AgPd in P3m1 / vdW-DF3-opt2 / N(E) within ~0.2 eV of E_F 0.766 states/eV per atom / mean Fermi velocity ⟨v_F⟩ 4.203 10⁵ m/s
Ge5S4Se in R-3m / DFT (PBEsol) / modulus of rigidity (Hill average) 52.66 GPa / aggregate Young's modulus Y (VRH) 126.5 GPa / second-order elastic constant C11 136.9 GPa / second-order elastic constant C12 28.49 GPa / second-order elastic constant C13 46.98 GPa / second-order elastic constant C33 117.1 GPa
TiNbCu2 in P4/mmm / PET-OMAD-S (machine-learned potential) (remark: without LO-TO splitting) / highest phonon wavenumber at q = 0 (without LO–TO splitting) 254 cm⁻¹
ScGa5N6 in Cm / r²SCAN+D3(BJ)-ATM (remark: doubtful: it includes the strain energy of another functional's geometry) / heat of formation -0.8 eV atom⁻¹